Calculated properties

1. 4H-CSi, Fe_C, 4H, k-site C, charge state +1, 1 unpaired spin, Fe displaced off the site, resembling an interstitial next to a vacancy: hybrid DFT (HSE06) (remark: from a small supercell, whose images affect the defect strongly) on-site force constant of Fe (softest direction) 9.4 eV/Å², on-site force constant of Fe (intermediate direction) 20.1 eV/Å², on-site force constant of Fe (stiffest direction) 28.9 eV/Å²